Calculated properties

Calculations on K$_{3}$P(10-10) (P6$_{3}$/mmc) covered by Li$_{2}$O(111) (Fm-3m), fit 2 with r2SCAN+rVV10 with HSE06 band edges yield a valence band step from K$_{3}$P to Li$_{2}$O of -2.60 eV and a conduction band step from K$_{3}$P to Li$_{2}$O of 3.19 eV.
With r2SCAN+rVV10 with HSE06 band edges, we obtain for ThSe$_{2}$(001) (Pnma) covered by BN(0001) (P6$_{3}$/mmc) a valence band step from ThSe$_{2}$ to BN of -2.77 eV and a conduction band step from ThSe$_{2}$ to BN of 1.70 eV.
Calculations on Li$_{2}$S(110) (Fm-3m) covered by InP(110) (F-43m) with r2SCAN+rVV10 with HSE06 band edges yield a valence band step from Li$_{2}$S to InP of 1.65 eV and a conduction band step from Li$_{2}$S to InP of -1.29 eV.
With r2SCAN+rVV10 with HSE06 band edges, we obtain for Y$_{2}$O$_{3}$(110) (Ia-3) covered by MgS(100) (Fm-3m) a valence band step from Y$_{2}$O$_{3}$ to MgS of 1.25 eV and a conduction band step from Y$_{2}$O$_{3}$ to MgS of -0.592 eV.
Calculations on HfZrO$_{4}$(101) (P-1) [baddeleyite (-101)] covered by ZnO(10-10) (P6$_{3}$mc) with r2SCAN+rVV10 with HSE06 band edges yield a valence band step from HfZrO$_{4}$ to ZnO of 0.266 eV and a conduction band step from HfZrO$_{4}$ to ZnO of -2.58 eV.
With r2SCAN+rVV10 with HSE06 band edges, we obtain for CuInTe$_{2}$(110) (I-42d) covered by BaF$_{2}$(110) (Fm-3m) a valence band step from CuInTe$_{2}$ to BaF$_{2}$ of -4.79 eV and a conduction band step from CuInTe$_{2}$ to BaF$_{2}$ of 3.21 eV.
With r2SCAN+rVV10 with HSE06 band edges, we obtain for GaAs(111)A (F-43m) covered by HgF$_{2}$(111) (Fm-3m), fit 3 a valence band step from GaAs to HgF$_{2}$ of -1.97 eV and a conduction band step from GaAs to HgF$_{2}$ of -0.786 eV.
With r2SCAN+rVV10 with HSE06 band edges, we obtain for LaAlO$_{3}$(0001) (R-3c) covered by MoS$_{2}$(0001) (P6$_{3}$/mmc) a valence band step from LaAlO$_{3}$ to MoS$_{2}$ of 1.55 eV and a conduction band step from LaAlO$_{3}$ to MoS$_{2}$ of -2.25 eV.
Calculations on Fm-3m HfO2(111) on P63mc GaN(10-10) with r2SCAN+rVV10 with HSE06 band edges yield a valence band step from GaN to HfO$_{2}$ of -1.51 eV and a conduction band step from GaN to HfO$_{2}$ of 0.720 eV. In experiments on the interface of GaN with HfO2, the valence band offset is 0.5 eV (GaN's edge is the higher, ALD HfO2, XPS) and the conduction band offset is 1.7 eV (HfO2's edge is the higher, ALD HfO2, XPS).
With r2SCAN+rVV10 with HSE06 band edges, we obtain for TcP$_{3}$(100) (Pnma) covered by Au$_{2}$O$_{3}$(010) (Fdd2) a valence band step from TcP$_{3}$ to Au$_{2}$O$_{3}$ of -0.752 eV and a conduction band step from TcP$_{3}$ to Au$_{2}$O$_{3}$ of 0.799 eV.
With r2SCAN+rVV10 with HSE06 band edges, we obtain for Pnma Ca2Ge(100) on Imm2 SrSi6N8(100), fit 2 a valence band step from SrSi$_{6}$N$_{8}$ to Ca$_{2}$Ge of 2.77 eV and a conduction band step from SrSi$_{6}$N$_{8}$ to Ca$_{2}$Ge of -0.980 eV.
With r2SCAN+rVV10 with HSE06 band edges, we obtain for Li$_{3}$NbO$_{4}$(100) (I-43m) covered by KF(100) (Fm-3m) a valence band step from Li$_{3}$NbO$_{4}$ to KF of -1.76 eV and a conduction band step from Li$_{3}$NbO$_{4}$ to KF of 1.16 eV.
Calculations on Te(10-10) (P3$_{1}$21) covered by ZnS(110) (F-43m) with r2SCAN+rVV10 with HSE06 band edges yield a valence band step from Te to ZnS of -1.62 eV and a conduction band step from Te to ZnS of 1.37 eV.
Calculations on Bi$_{4}$Ge$_{3}$O$_{12}$(110) (I-43d) covered by Na$_{2}$Te(110) (Fm-3m) with r2SCAN+rVV10 with HSE06 band edges yield a valence band step from Bi$_{4}$Ge$_{3}$O$_{12}$ to Na$_{2}$Te of 1.80 eV and a conduction band step from Bi$_{4}$Ge$_{3}$O$_{12}$ to Na$_{2}$Te of -0.0584 eV.
With r2SCAN+rVV10 with HSE06 band edges, we obtain for MgTiO$_{3}$(0001) (R-3) covered by Fe$_{2}$O$_{3}$(0001) (R-3c) a valence band step from MgTiO$_{3}$ to Fe$_{2}$O$_{3}$ of 1.43 eV and a conduction band step from MgTiO$_{3}$ to Fe$_{2}$O$_{3}$ of -0.394 eV.
Calculations on CuSbS$_{2}$(001) (Pnma) covered by LiF(100) (Fm-3m) with r2SCAN+rVV10 with HSE06 band edges yield a valence band step from CuSbS$_{2}$ to LiF of -4.47 eV and a conduction band step from CuSbS$_{2}$ to LiF of 5.74 eV.
Calculations on ZnTe(110) (F-43m) covered by MgF$_{2}$(110) (P4$_{2}$/mnm) with r2SCAN+rVV10 with HSE06 band edges yield a valence band step from ZnTe to MgF$_{2}$ of -6.23 eV and a conduction band step from ZnTe to MgF$_{2}$ of 1.37 eV.
Calculations on GeTe(100) (Fm-3m) covered by NaBr(100) (Fm-3m) with r2SCAN+rVV10 with HSE06 band edges yield a valence band step from GeTe to NaBr of -2.95 eV and a conduction band step from GeTe to NaBr of 2.10 eV.
With r2SCAN+rVV10 with HSE06 band edges, we obtain for GaP(100) (F-43m) covered by BaO(100) (Fm-3m) a valence band step from GaP to BaO of -1.78 eV and a conduction band step from GaP to BaO of -0.762 eV.
With r2SCAN+rVV10 with HSE06 band edges, we obtain for Fd-3m MgAl2O4(100) on Fd-3m CoAl2O4(100), fit 2 a valence band step from CoAl$_{2}$O$_{4}$ to MgAl$_{2}$O$_{4}$ of -1.80 eV and a conduction band step from CoAl$_{2}$O$_{4}$ to MgAl$_{2}$O$_{4}$ of 0.382 eV.
With r2SCAN+rVV10 with HSE06 band edges, we obtain for RbNdO$_{2}$(0001) (R-3m) covered by KF(100) (Fm-3m), fit 2 (remark: 4f levels left out) a valence band step from RbNdO$_{2}$ to KF of -4.88 eV and a conduction band step from RbNdO$_{2}$ to KF of -1.27 eV.
Calculations on P63/mmc InSe(0001) on Pnma YCuS2(001) with r2SCAN+rVV10 with HSE06 band edges yield a valence band step from YCuS$_{2}$ to InSe of 0.179 eV and a conduction band step from YCuS$_{2}$ to InSe of -1.35 eV.
Calculations on B$_{2}$O$_{3}$(01-11) (P3$_{1}$21) covered by Mg$_{3}$Sb$_{2}$(10-11) (P-3m1) with r2SCAN+rVV10 with HSE06 band edges yield a valence band step from B$_{2}$O$_{3}$ to Mg$_{3}$Sb$_{2}$ of 5.98 eV and a conduction band step from B$_{2}$O$_{3}$ to Mg$_{3}$Sb$_{2}$ of -2.02 eV.
Calculations on La$_{2}$O$_{2}$S(0001) (P-3m1) covered by PbI$_{2}$(0001) (P6$_{3}$mc) [4H polytype] with r2SCAN+rVV10 with HSE06 band edges yield a valence band step from La$_{2}$O$_{2}$S to PbI$_{2}$ of -0.854 eV and a conduction band step from La$_{2}$O$_{2}$S to PbI$_{2}$ of -2.74 eV.
With r2SCAN+rVV10 with HSE06 band edges, we obtain for BaZnOS(110) (Cmcm) covered by BaF$_{2}$(110) (Fm-3m) a valence band step from BaZnOS to BaF$_{2}$ of -4.27 eV and a conduction band step from BaZnOS to BaF$_{2}$ of 1.19 eV.
With r2SCAN+rVV10 with HSE06 band edges, we obtain for AlAs(110) (F-43m) covered by LiBr(100) (Fm-3m) a valence band step from AlAs to LiBr of -3.12 eV and a conduction band step from AlAs to LiBr of 1.03 eV.
Calculations on C2/m Al2O3(100) on Pnma CsPbBr3(010) with r2SCAN+rVV10 with HSE06 band edges yield a valence band step from CsPbBr$_{3}$ to Al$_{2}$O$_{3}$ of -2.70 eV and a conduction band step from CsPbBr$_{3}$ to Al$_{2}$O$_{3}$ of 2.27 eV.
Calculations on TeO$_{2}$(100) (P4$_{1}$2$_{1}$2) covered by RbF(100) (Fm-3m) with r2SCAN+rVV10 with HSE06 band edges yield a valence band step from TeO$_{2}$ to RbF of -1.17 eV and a conduction band step from TeO$_{2}$ to RbF of 2.45 eV.
Calculations on Fm-3m NaI(100) on F-43m SiC(110) with r2SCAN+rVV10 with HSE06 band edges yield a valence band step from SiC to NaI of -0.947 eV and a conduction band step from SiC to NaI of 1.30 eV.
With r2SCAN+rVV10 with HSE06 band edges, we obtain for R-3 CaPtF6(01-12) on P21 HfZrO4(102) [ferroelectric hafnia (210)] a valence band step from HfZrO$_{4}$ to CaPtF$_{6}$ of -1.19 eV and a conduction band step from HfZrO$_{4}$ to CaPtF$_{6}$ of -2.27 eV.
Calculations on Si(111) (Fd-3m) covered by SiO$_{2}$(101) (P4$_{1}$2$_{1}$2) with r2SCAN+rVV10 with HSE06 band edges yield a valence band step from Si to SiO$_{2}$ of -3.91 eV and a conduction band step from Si to SiO$_{2}$ of 2.53 eV. Experimentally, the interface of Si with SiO2 has a conduction band offset of 3.13 eV (SiO2's edge is the higher). Experimentally, the interface of SiO2 with Si has a valence band offset of 4.49 eV (Si's edge is the higher, (100) face, ultrathin oxide, 1000 C dry oxidation, XPS).
Calculations on CdS(10-10) (P6$_{3}$mc) covered by PbClF(001) (P4/nmm) with r2SCAN+rVV10 with HSE06 band edges yield a valence band step from CdS to PbClF of -1.23 eV and a conduction band step from CdS to PbClF of 0.861 eV.